Simulation summary

## Mg2Cd3Te5 in Cm, neutral Te vacancy (site 2 of 5), 30-atom cell, from the pure elements
LDA results
remark: doubtful: it includes the strain energy of another functional's geometry
E_f: 3.51 eV

## P in Amm2, neutral H interstitial, 24-atom cell, from the pure elements
r2SCAN+rVV10 results
E_f: 0.67 eV

## Cd8S5SeTe2 in Pmm2, neutral Cd vacancy (site 1 of 6), 32-atom cell, from the pure elements
MACE-MPA-0 (machine-learned potential) results
E_f: 1.79 eV

## FeCo5Ni12 in Cmmm, neutral Fe-on-Co antisite (site 2 of 3), 36-atom cell, from the pure elements
HSE06 results
remark: doubtful: it includes the strain energy of another functional's geometry
E_f: 0.01 eV